formula; space group; method; surface energy γ (RPA) [J/m^2]
RhAl2; I4/mmm, no. 139; RPA on RPBE's orbitals, for r2SCAN's lowest face; 1.31
CeNi3; P63/mmc, no. 194; RPA on RPBE's orbitals, for r2SCAN+rVV10's lowest face; 1.69
Ta4RhPt7; C2, no. 5; RPA on RPBE's orbitals, for r2SCAN's lowest face; 2.29
NiGaSb; F-43m, no. 216; RPA on RPBE's orbitals, for r2SCAN's lowest face; 0.85